{"formula": "the reaction MoO2(acac)2* → MoO2(CH3C(O)CC(CH3)O)(acac)* + H* on Mo(110) precovered with 4.6 H per nm²", "case": "1.75 nm² cell, acac: acetylacetonate", "xc": "harmonic transition-state theory on rev-vdW-DF2", "remark": "this method missed its lab check on clean surfaces' barriers; an adsorbed state may be short-lived; may be too fast, as any rise to the separated fragments isn't counted", "log10 of the forward rate constant in s⁻¹ (200 °C)": 7.0, "log10 of the forward rate constant in s⁻¹ (300 °C)": 8.1, "log10 of the forward rate constant in s⁻¹ (400 °C)": 8.8}
{"formula": "the reaction IrH(CO)4* → Ir(CO)4* + H* on Ir(111) precovered with 7.8 O per nm²", "case": "1.03 nm² cell", "xc": "harmonic transition-state theory on rev-vdW-DF2", "remark": "this method missed its lab check on clean surfaces' barriers; the layer rearranges into a higher form than its reference, and a lower one may exist; an adsorbed state may be short-lived; may be too fast, as any rise to the separated fragments isn't counted", "log10 of the forward rate constant in s⁻¹ (200 °C)": 12.6, "log10 of the forward rate constant in s⁻¹ (300 °C)": 12.7, "log10 of the forward rate constant in s⁻¹ (400 °C)": 12.7}
{"formula": "reaction Rh(CH2CHCHCH2)(Cp)* → Rh(cyclo[CCHCHCHCH])(CH2CHCHCH2)* + H* on Rh(211) precovered with 7.9 NH per nm²", "case": "slab area 1.78 × 10⁻¹⁴ cm² per cell", "xc": "harmonic transition-state theory on rev-vdW-DF2", "remark": "this method missed its lab check on clean surfaces' barriers; may be too fast, as any rise to the separated fragments isn't counted", "log10 of the forward rate constant in s⁻¹ (200 °C)": 5.1, "log10 of the forward rate constant in s⁻¹ (300 °C)": 6.2, "log10 of the forward rate constant in s⁻¹ (400 °C)": 7.0, "log10 of the reaction probability per collision from the gas (300 °C, if the layer doesn't block it)": -3.3}
{"formula": "SiHCl3* → SiCl3* + H* step on Si-terminated NiSi2(111) at a CO precoverage of 7.8 nm⁻²", "case": "slab area 1.15 × 10⁻¹⁴ cm² per cell", "xc": "harmonic transition-state theory on rev-vdW-DF2", "remark": "this method missed its lab check on clean surfaces' barriers; the surface itself rearranges; the layer rearranges into a lower form than its reference; the layer has a lower arrangement that the search missed; counts from the reactant's rearranged layer; the top may be too high, as its layer is in a higher form than the reactant's; the layer is metastable; only an estimate, as no saddle converged; may be too fast, as any rise to the separated fragments isn't counted", "log10 of the forward rate constant in s⁻¹ (200 °C)": -6.2, "log10 of the forward rate constant in s⁻¹ (300 °C)": -3.1, "log10 of the forward rate constant in s⁻¹ (400 °C)": -0.9}